Calculated properties

formula, symmetry, system, method, remark, result
PbO2, Pnma, "Ga substituting for Pb, 1 in 8", PET-OMAD-S (machine-learned potential), -, substitution energy E_sub -0.56 eV
InGaSTe, "R3m, rhombohedral", "two-dimensional crystal, 2 layers", rVV10, -, energy of cleavage 0.37 J m⁻²
Pd3Cu13, "Amm2, orthorhombic", "neutral palladium antisite on the copper site (PdCu) (site 5 of 7), 32-atom cell", GGA-PBEsol, -, "near-Fermi-level density of states (DOS, window half-width ≈ 0.4 eV) 0.335 states/eV per atom"
SrLa5Ag6, "Cmmm, orthorhombic", -, HSE12s, -, "near-Fermi-level density of states (DOS, window half-width ≈ 0.4 eV) 0.789 states/eV per atom"
Ba2Ag2AsSb, "P-6m2, hexagonal", -, HISS, -, calculated energy band gap 0.66 eV
Zr6NO2, Pnnm, "neutral N interstitial, 36-atom cell", GGA-PBEsol, -, "near-Fermi-level density of states (DOS, window half-width ≈ 0.4 eV) 0.554 states/eV per atom"
Rh8Al(110) slab, "I4/mmm, tetragonal", 5.7 Å film, r2SCAN meta-GGA, -, work function 4.79 eV
Pb3Sn2SeTe4(100) slab, "Imm2, orthorhombic", 8.9 Å film, TM, doubtful: it includes the strain energy of another functional's geometry, surface energy γ 0.34 J m⁻²
HfVZrCrN4, "Pmm2, orthorhombic", -, r²SCAN+rVV10, -, E_f -1.54 eV per atom
Sr2NiSbO6, "Fm-3m, cubic", -, GGA-PBEsol, -, "near-Fermi-level density of states (DOS, window half-width ≈ 0.4 eV) 0.233 states/eV per atom; isotropic shear modulus μ (Hill approximation) 95.35 GPa; VRH-averaged elastic modulus E 239.3 GPa; elastic stiffness constant C11 302.2 GPa; elastic stiffness constant C12 93.31 GPa; elastic stiffness constant C44 89.73 GPa"
Ir8Rh, -, "thin (100)-oriented layer, about 8 Å thick ({110} on the underlying cubic axes), with Co for the outermost Ir", r2SCAN meta-GGA, -, total magnetic moment per atom 0.87 μB per atom
Ba3Mg6Pt3AgAu2, "Fmm2, orthorhombic", -, MACE-MPA-0 (machine-learned potential), -, bulk modulus B 44 GPa